Calculated properties

Q: What does r2SCAN+D4 give for SiCH₅Br (space group Cmc2₁, No. 36)?
A: The density is 1.68 g/cm³ and the energy above competing phases is 28 meV/atom.